Simulation summary

formula  space group  case  theory  remark  result
3C-silicon carbide  -  Gd substitutional on Si, 1E20 defects/cc, defect charge -1, free-carrier scattering off  PBEsol (partly with r2SCAN force constants) + T-matrix and Boltzmann transport  the same calculation in r2SCAN missed its lab check on dopants that give free carriers; from a small supercell, whose images affect the defect strongly  average phonon-defect scattering rate at 2 THz due to the mass difference only 2.4 ns⁻¹; average phonon-defect scattering rate at 3 THz due to the mass difference only 27 ns⁻¹; average phonon-defect scattering rate at 4 THz due to the mass difference only 380 ns⁻¹; average phonon-defect scattering rate at 6 THz due to the mass difference only 140 ns⁻¹; average phonon-defect scattering rate at 8 THz due to the mass difference only 68 ns⁻¹; average phonon-defect scattering rate at 12 THz due to the mass difference only 66 ns⁻¹
zinc-blende AlP  F-43m  C on P's site, charge -1, no free-carrier scattering, 1e20 defects/cm³  PBEsol (partly with r2SCAN force constants) + T-matrix and Boltzmann transport  the same calculation in r2SCAN missed its lab check on dopants that give free carriers  average phonon-defect scattering rate at 1 THz due to the mass difference only 0.020 ns⁻¹; average phonon-defect scattering rate at 1.5 THz due to the mass difference only 0.11 ns⁻¹; average phonon-defect scattering rate at 2 THz due to the mass difference only 0.37 ns⁻¹; average phonon-defect scattering rate at 3 THz due to the mass difference only 3.0 ns⁻¹; average phonon-defect scattering rate at 4 THz due to the mass difference only 13 ns⁻¹; average phonon-defect scattering rate at 6 THz due to the mass difference only 34 ns⁻¹
silicon  -  substitutional As, 1E20 defects/cc, defect charge +1, free-carrier scattering off  PBEsol (partly with r2SCAN force constants) + T-matrix and Boltzmann transport  the same calculation in r2SCAN missed its lab check on dopants that give free carriers  average phonon-defect scattering rate at 1 THz due to the mass difference only 0.10 ns⁻¹; average phonon-defect scattering rate at 1.5 THz due to the mass difference only 0.64 ns⁻¹; average phonon-defect scattering rate at 2 THz due to the mass difference only 3.0 ns⁻¹; average phonon-defect scattering rate at 3 THz due to the mass difference only 86 ns⁻¹; average phonon-defect scattering rate at 4 THz due to the mass difference only 52 ns⁻¹; average phonon-defect scattering rate at 6 THz due to the mass difference only 34 ns⁻¹
beta-gallium(III) oxide  -  Ta substitutional on Ga, q = +2 defects on Ga(oct) sites at 1E20/cm³, excl. free-carrier scattering  r2SCAN + T-matrix and Boltzmann transport  this method missed its lab check on dopants that give free carriers; the longest shear waves are probably too slow  average phonon-defect scattering rate at 1 THz due to the mass difference only 0.24 ns⁻¹
β-silicon nitride  P6₃/m, No. 176  As substitutional on Si, q = -1, As relaxed off-site to a vacancy–interstitial-like geometry, no electron–phonon scattering, defect density 1e20 cm⁻³  PBEsol (partly with r2SCAN force constants) + T-matrix and Boltzmann transport  the same calculation in r2SCAN missed its lab check on dopants that give free carriers; this method makes the pure crystal's conductivity far too high  average phonon-defect scattering rate at 2 THz due to the mass difference only 0.51 ns⁻¹; average phonon-defect scattering rate at 3 THz due to the mass difference only 3.8 ns⁻¹; average phonon-defect scattering rate at 4 THz due to the mass difference only 12 ns⁻¹; average phonon-defect scattering rate at 6 THz due to the mass difference only 95 ns⁻¹; average phonon-defect scattering rate at 8 THz due to the mass difference only 65 ns⁻¹; average phonon-defect scattering rate at 12 THz due to the mass difference only 49 ns⁻¹
α-aluminum oxide  -  In substitutional on Al, neutral, defect concentration 1 × 10²⁰ cm⁻³  r2SCAN + T-matrix and Boltzmann transport  this method missed its lab check  average phonon-defect scattering rate at 2 THz due to the mass difference only 1.0 ns⁻¹; average phonon-defect scattering rate at 3 THz due to the mass difference only 8.7 ns⁻¹; average phonon-defect scattering rate at 4 THz due to the mass difference only 75 ns⁻¹; average phonon-defect scattering rate at 6 THz due to the mass difference only 160 ns⁻¹; average phonon-defect scattering rate at 8 THz due to the mass difference only 79 ns⁻¹; average phonon-defect scattering rate at 12 THz due to the mass difference only 42 ns⁻¹
wurtzite ZnO  P63mc  Au on Zn's site, charge -1, Au relaxed off the site, no free-carrier scattering, 1e20 defects/cm³  HSE06 (partly with r2SCAN force constants) + T-matrix and Boltzmann transport  the same calculation in r2SCAN missed its lab check on dopants that give free carriers; the longest shear waves are probably too slow  average phonon-defect scattering rate at 0.5 THz due to the mass difference only 0.047 ns⁻¹; average phonon-defect scattering rate at 1 THz due to the mass difference only 0.93 ns⁻¹
BN  F-43m  S on N's site, charge +1, no free-carrier scattering, 1e20 defects/cm³  r2SCAN + T-matrix and Boltzmann transport  this method missed its lab check on dopants that give free carriers  average phonon-defect scattering rate at 3 THz due to the mass difference only 0.049 ns⁻¹; average phonon-defect scattering rate at 4 THz due to the mass difference only 0.16 ns⁻¹; average phonon-defect scattering rate at 6 THz due to the mass difference only 1.0 ns⁻¹; average phonon-defect scattering rate at 8 THz due to the mass difference only 4.5 ns⁻¹; average phonon-defect scattering rate at 12 THz due to the mass difference only 59 ns⁻¹; average phonon-defect scattering rate at 16 THz due to the mass difference only 78 ns⁻¹